Simulation summary

CsAgTiO3 in #15 by HSE06 -> calculated E_g 3.27 eV